Calculated properties

With r2SCAN+rVV10, we obtain for the (111) surface of Cs2Se (space group Pnma) (remark: perhaps lowered by a distortion) a surface energy of 0.32 J/m2.